{"compound": "AgCuBr6", "space_group": "R-3", "method": "LDA", "elastic stiffness constant C33 [GPa]": 44.17, "elastic stiffness constant C44 [GPa]": 3.29, "Voigt-Reuss-Hill Poisson ratio ν_VRH": 0.439, "polycrystalline P-wave velocity [km s⁻¹]": 2.522, "transverse wave speed c_T in a polycrystalline solid [km s⁻¹]": 0.833, "Debye temperature (elastic) [K]": 97.25}
{"compound": "ordered ZnS0.375Se0.125Te0.5", "space_group": "P3m1", "method": "PBEsol", "elastic stiffness constant C33 [GPa]": 117.7, "elastic stiffness constant C44 [GPa]": 21.61, "Voigt-Reuss-Hill Poisson ratio ν_VRH": 0.305, "polycrystalline P-wave velocity [km s⁻¹]": 4.225, "transverse wave speed c_T in a polycrystalline solid [km s⁻¹]": 2.239, "Debye temperature (elastic) [K]": 258.8}